Within r2SCAN+rVV10, the half-Heusler RuSbV (110) surface (film thickness 10.6 Å) is found to have an ionization energy of 4.48 eV.
Within r2SCAN+D3(BJ)-ATM, a nanosheet of Ga4S2SeTe (Pm) (1L) (remark: doubtful) is found to have an ionization energy of 5.54 eV.
the Al5As2P2Sb (010) surface (Cm) (film thickness 6.0 Å) was studied in WC, where its ionization energy equals 5.25 eV.
Within TASK, the MgS2TeZn2 (100) surface (Imm2) (film thickness 10.0 Å) is found to have an ionization energy of 5.37 eV.
Within PBEsol+D3, the (0001) surface of alpha-Ga2O3 (R-3c) (4.5 Å film) is found to have an ionization energy of 6.09 eV.
The (100) surface of Mg2TaN3 (Cmc21) (15.2 Å film) was studied in GGA-PBEsol, where its ionization energy equals 4.80 eV.
The (100) surface of AgBiSTe (P4/nmm) (9.4 Å film) was studied in r2SCAN+SOC, where its ionization energy equals 5.35 eV.
Within HLE17, the BC3K2N3 (010) surface (Fdd2) (film thickness 13.3 Å) is found to have an ionization energy of 4.87 eV.
the pyrite-type GeN2 (001) surface (film thickness 7.0 Å) was studied in N12, where its ionization energy equals 4.77 eV.
the Br6MgRbSb (11-20) surface (P312) (film thickness 3.5 Å) was studied in HSEsol (remark: doubtful: the cell's symmetry or starting geometry may have kept it from a lower structure), where its ionization energy equals 6.91 eV.
the CaHPZn (11-20) surface (P6_3mc) (film thickness 4.0 Å) was studied in HISS, where its ionization energy equals 5.34 eV.
Within HSE, the BK3P2 (110) surface (C2/c) (film thickness 12.3 Å) is found to have an ionization energy of 3.17 eV.
the chalcopyrite-ordered In0.5Ga0.5As (110) surface (film thickness 10.4 Å) was studied in GGA-PBEsol, where its ionization energy equals 4.90 eV.
Within r2SCAN+rVV10, the CdMgTe4Zn2 (11-20) surface (P3m1) (film thickness 6.6 Å) is found to have an ionization energy of 5.82 eV.
the HLaO (11-20) surface (R-3m) (film thickness 4.0 Å) was studied in HSE, where its ionization energy equals 5.23 eV.
Within LDA, the AgGaOS (001) surface (P2_1/c) (film thickness 11.6 Å) is found to have an ionization energy of 6.32 eV.
Within HISS, the AgCuGeSe3 (010) surface (Cc) (film thickness 18.1 Å) is found to have an ionization energy of 5.84 eV.
Within r²SCAN, the Be2SSe4Zn3 (010) surface (Cm) (film thickness 5.7 Å) is found to have an ionization energy of 6.13 eV.
Within HSE12s, the Bi3SbSe6 (010) surface (P2_1/m) (film thickness 6.1 Å) (remark: doubtful: the cells may differ in a second way, such as a distortion that only some of them made, so their differences needn't come from the stated change) is found to have an ionization energy of 5.57 eV.
Within MVS, the Al2AsInP2 (010) surface (Cm) (film thickness 4.0 Å) is found to have an ionization energy of 6.29 eV.
Within HISS, the (110) surface of chalcopyrite CuBSe2 (I-42d) (5.6 Å film) is found to have an ionization energy of 6.38 eV.
Within vdW-DF2, the (010) surface of Pb3Zn2S5 (C2/m) (4.1 Å film) is found to have an ionization energy of 5.73 eV.
the AsGePZn (010) surface (Cc) (film thickness 3.9 Å) was studied in HSE, where its ionization energy equals 5.99 eV.
Ga substituting for Cu in a sheet of Cu2CrSe4 (1 in 8) was studied in HSE, where its ionization energy equals 5.76 eV.